{"compound": "a-SiO₂ (4.1 OH/nm²)", "system": "band of the O-H stretch of hydrogen-bonded OH bonded to Si (the lower in wavenumber of 2 such; one mode per cell) at the reacting site before the step O-H* + SiMe3(OEt) → O-SiMe2(OEt)* + CH4, 1.5 nm² cell", "method": "rev-vdW-DF2", "remark": "such values missed their lab check in r2SCAN+rVV10; one small patch, and a learned potential made the glass", "wave number (harmonic) [cm-1]": 3288}